With r2SCAN, we obtain for MnFe2Sn3 [Cmmm, #65] a largest atomic moment of 3.24 μB, a magnetisation of 0.784 T, a size of the spin polarisation at Fermi level of 14 % and a lead of parallel spins over the best other order of 9 meV per magnetic atom.